First-principles data

Task: estimate the rev-vdW-DF2//r2SCAN+rVV10 result for the reaction Ga-O-H* + Zr(NMe2)4 → Ga-O-Zr(NMe2)3* + HNMe2 (next cycle's ligand exchange; following O-H* + GaMe3 → O-GaMe2* + CH4 and then O-GaMe2* + H2O → O-GaMe(OH)* + CH4 and then O-GaMe(OH)* + H2O → O-Ga(OH)2* + CH4; the grafted Ga is bonded to one O and one OH of the surface) on α-cristobalite SiO2(101) with 4.9 single silanols per nm² (1.63 nm² cell) (remark: r2SCAN+rVV10 missed its lab check on barriers; a lower path may exist; other bonds change too; the starting surface has a lower form).
Answer: E(TS) − E(adsorbed reactants) 0.57 eV, E(TS) − E(separated reactants) -1.65 eV, reverse activation energy relative to the adsorbed products 1.29 eV and overall barrier Eb (biggest climb from any state to a downstream state, up to and including desorption) 1.71 eV